initially clean Si(100)-p(2×2) (asymmetric dimers) with 5.1 HF/nm² added, recoil ejection of F from the surface, one trajectory with 7.753 eV imparted along the outward normal to the topmost atom, F, held to the surface by 1 F-Si bond, 1.18 nm² surface cell at 0 K by r2SCAN molecular dynamics -> force pulling the F back (at 6.31 fs) 4.12 eV/Å, force pulling the F back (at 13.71 fs) 3.41 eV/Å, force pulling the F back (at 22.51 fs) 2.46 eV/Å, force pulling the F back (at 33.01 fs) 1.50 eV/Å, force pulling the F back (at 46.51 fs) 0.81 eV/Å, force pulling the F back (at 61.51 fs) 0.45 eV/Å
H-terminated Ge(111) surface, one H atop each top Ge atom, after I substitution of 7.2 H nm⁻², removal of one surface atom as GeI2(g), surface area of 1.25 nm² per cell by r2SCAN+rVV10 (remark: not checked against measurements; an upper bound) -> removal energy (at the easiest site found, with any ligands taken from the surface) 3.60 eV
the reaction SiCl3CH3* → SiCl2CH3* + Cl* on Si-terminated NbSi2(10-12) by r2SCAN+rVV10//rev-vdW-DF2 (remark: not checked against measurements) -> reaction energy (each species adsorbed separately) -0.99 eV
a-InZnO (In:Zn = 5:1), In atom (bonded to 6 O; 2.69 Å from the defect) at an O vacancy holding one H (charge +1; as H on metal; the missing O was bonded to 4 In; nearest metals In at 2.2 Å, In at 2.3 Å, In at 2.5 Å, In at 2.7 Å and Zn at 2.9 Å) by DFT (r2SCAN) (remark: such values missed their lab check, which had only other elements; a learned potential made the glass; the sign means little, as η is near 1) -> quadrupole coupling C_Q of ¹¹⁵In 120 MHz, field-gradient asymmetry η 0.97
amorphous InGaZnO4, O atom (bonded to 1 In and 2 Ga; 3.21 Å from the defect) at an O vacancy (charge +2; the missing O was bonded to 2 In and 1 Ga; nearest metals In at 2.3 Å, Ga at 2.9 Å, In at 3.0 Å, Ga at 3.7 Å and Ga at 3.8 Å) by DFT (r2SCAN) (remark: such values missed their lab check; a learned potential made the glass) -> quadrupole coupling C_Q of ¹⁷O 4.84 MHz, field-gradient asymmetry η 0.59
isolated system of one neutral tungsten atom and one neutral bismuth atom, sign convention: + for a positive Bi end, state: lowest found by scalar-relativistic r2SCAN -> dipole moment (1 Å apart) -0.77 D, dipole moment (1.1 Å apart) -1.10 D, dipole moment (1.2 Å apart) -1.13 D, dipole moment (1.3 Å apart) 0.29 D, dipole moment (1.4 Å apart) 0.50 D, dipole moment (1.5 Å apart) 0.77 D
the gas-phase reaction Sc(vinyl)3 → ScH(vinyl)2 + C2H2 by transition-state theory on ωB97M(2)//PBE0-D3(BJ) (remark: not checked against measurements; the saddle lies below the separated products) -> log10 of the high-pressure rate constant in s⁻¹ (200 °C) -4.2, log10 of the high-pressure rate constant in s⁻¹ (300 °C) -0.6, log10 of the high-pressure rate constant in s⁻¹ (400 °C) 1.5
As dangling bond with one As, one Ga and one In back-bond near the Al$_{2}$O$_{3}$/As-terminated In$_{0.5}$Ga$_{0.5}$As(001) interface, 1.3 Å into the In0.5Ga0.5As from interface 1, the upper As-terminated (001) face of In0.5Ga0.5As against Al2O3, total charge 0, reaction: As• + H2 → As-H + H by HSE06 + transition-state theory with a kT/h prefactor (remark: one path at one site in one model; the dangling bond's spin starts on another atom; the released atom ends up bonded, not free; the reactants have a lower arrangement; not checked against measurements) -> log10 of the zero-point-corrected forward rate per second (at 125 °C) 2.1, log10 of the zero-point-corrected forward rate per second (at 400 °C) 6.7
one potassium atom on an unsupported 1T-SnS$_{2}$ monolayer with two sulfur vacancies, one on each side, at the closest possible distance, transition-state structure for through-plane migration across the sheet by r2SCAN+rVV10 (remark: the highest hop lies on one face, not in the crossing) -> deformation energy of the sheet 1.66 eV
one H2 molecule on free-standing pristine monolayer 1T-PtSe2, in its physisorption well by r2SCAN+rVV10 -> distance of its centre of mass from the sheet's mid-plane 4.46 Å, acute angle between the molecule's axis and the sheet's normal 71 degrees, Bader charge of the molecule 0.00 e, shortest distance from the molecule's H to the sheet's Se 3.42 Å, H-H bond length in the molecule 0.742 Å, largest displacement of an atom of the sheet 0.00 Å
bare TiN(100), reaction [C2H6N]* + Ru(tmm)(CO)3 → [C2H6N]Ru(tmm)(CO)2* + CO (Ru(tmm)(CO)3 = tricarbonyl(trimethylenemethane)ruthenium) at a full inhibitor layer of bis(dimethylamino)dimethylsilane (bound by SiMe2(NMe2)2 → SiC4H12N* + C2H6N*; 1.1 per nm²), 1.78 nm² cell, gas at 10 Pa by transition-state theory on r2SCAN+rVV10 (remark: not checked against measurements; its electronic state is in doubt; other bonds change too; with estimated vibrations) -> log10 of the net rate per site in s⁻¹, ignoring competing reactions (150 °C) -19.5, log10 of the net rate per site in s⁻¹, ignoring competing reactions (250 °C) -15.7, log10 of the net rate per site in s⁻¹, ignoring competing reactions (350 °C) -13.1
dissociation of adsorbed MoOCl into MoCl* and O* on Si-terminated Mo$_{5}$Si$_{3}$(110) by rev-vdW-DF2 (remark: this method puts whole depositions too far uphill) -> reaction energy (each species adsorbed separately) -0.28 eV